Computed values

r2SCAN+rVV10 gives a Cl atom (bonded to 3 Rh of the surface; one of 3 alike) of reacted PCl3 (split into P (on Rh) and 3 × Cl (on Rh)) on pristine rhodium (111) substrate (1.01 nm⁻² coverage) (remark: other products may be lower) a min. Cl-Rh bond length (to surface) of 2.40 Å, a longest Cl–Rh(surf) bond length of 2.48 Å and a height h above the top non-H atom of the adsorbate-free slab of 1.9 Å.